First-principles data

We ran r²SCAN on the (001) surface of NaIr2Si2 [P4/nmm] and found that its CO adsorption energy (r2SCAN) is -1.91 eV.

When the (001) surface of monoclinic V12Cu5O30 [C2/m, No. 12] (slab: large) is calculated with r²SCAN, the CO adsorption energy (r2SCAN) is -0.13 eV.

When the (112) surface of orthorhombic BeMgF4 [Cmcm, No. 63] is calculated with r²SCAN, the CO adsorption energy (r2SCAN) is -0.34 eV.

When the (001) surface of orthorhombic Sn3Pt2CoTe3 [Pca21, No. 29] (slab: large) is calculated with r²SCAN, the CO adsorption energy (r2SCAN) is -1.90 eV.

When the (10-11) surface of hexagonal GaAuCu [P-62m, No. 189] (slab: large) is calculated with r²SCAN, the CO adsorption energy (r2SCAN) is -0.69 eV.

When orthorhombic Al3Ir3WSi2 [Cmmm, No. 65] (slab: large) is calculated with r²SCAN, the CO adsorption energy (r2SCAN) is -2.32 eV.

We ran r²SCAN on the (13-2) surface of Cu6Au3Be2Zn4 [C2/m] and found that its CO adsorption energy (r2SCAN) is -0.90 eV.

When the (02-21) surface of rhombohedral Sn7In9PTe15 [R-3m, No. 166] is calculated with r²SCAN, the CO adsorption energy (r2SCAN) is -0.32 eV.

When the (001) surface of La5YIr3 [Cm] (slab: large) is calculated with r²SCAN, the CO adsorption energy (r2SCAN) is -1.52 eV.